{"formula": "RuNi2Si6", "sg": "P-3m1", "xc": "MACE-MPA-0 (machine-learned potential)", "C44 [GPa]": 36.81, "Poisson's ratio ν_H in the Hill approximation": 0.407, "longitudinal sound speed in the polycrystalline material [km/s]": 6.226, "polycrystalline transverse sound velocity [km/s]": 2.462, "θ_D from the mean sound velocity [K]": 344.5}
{"formula": "MgZn5O6", "sg": "R3", "xc": "SevenNet-l3i5+D3(BJ) (machine-learned potential)", "C44 [GPa]": 36.21, "Poisson's ratio ν_H in the Hill approximation": 0.370, "longitudinal sound speed in the polycrystalline material [km/s]": 5.997, "polycrystalline transverse sound velocity [km/s]": 2.721, "θ_D from the mean sound velocity [K]": 397.7}
{"formula": "Ba3ZrHf2O9", "sg": "P4/mmm", "xc": "MACE-MPA-0 (machine-learned potential)", "C44 [GPa]": 85.35}
{"formula": "PbSiGe2", "sg": "P3m1", "xc": "PET-MAD-S 1.6 (machine-learned potential)", "C44 [GPa]": 24.53}